With PBEsol+D3(BJ), we obtain for BaCd2(110) (Imma) (d_slab = 11.0 Å) (remark: doubtful: it includes the strain energy of another functional's geometry) a surface energy of 0.91 J/m2.